HSE06 run on tetragonal CuNi₅ (P4/mmm, no. 123) finished: volume = 11.1 Å³ per atom
PBEsol run on trigonal WIn₂O₆ (P3̄1m, no. 162) finished: elastic constant C44 = 117.4 GPa, highest zone-centre vibration of the computed cell = 815.8 cm⁻¹, Poisson's ratio (Hill average) = 0.295, longitudinal speed of sound in a polycrystal = 6.447 km/s, transverse speed of sound in a polycrystal = 3.476 km/s, elastic Debye temperature = 507.0 K
r2SCAN run on cubic SnGaAu (F4̄3m, no. 216) finished: energy of formation = -0.11 eV per atom
PBEsol run on tetragonal PtAgMo (I4mm, no. 107) finished: resistivity at 300 K = 15.5 μΩ cm
r²SCAN+D3(BJ) run on trigonal Mo₃TiS₆Te₂ (P3m1, no. 156), (0001) biaxial strain, ε∥ = +3%, ε⊥ = 0 finished: lowest optical phonon at the zone centre (negative if imaginary) = 15.73 cm⁻¹
PBEsol+U run on Cu3Y2AlO6 (C2/m) (remark: doubtful: it includes the strain energy of another functional's geometry) finished: energy of mixing from CuAlO2 and CuYO2 in the R-3m structure = 68.56 meV/atom
r²SCAN+D3(BJ)-ATM run on tetragonal ZnAg₂SiO₄ (I4̄2m, no. 121) finished: mean electron mass = 0.33 electron masses
r2SCAN run on monoclinic Pd₆VTiSc₄ (C2/m, no. 12) (remark: doubtful) finished: mean distance from Ti to its 8 nearest neighbours = 2.740 Å, mean distance from V to its 8 nearest neighbours = 2.848 Å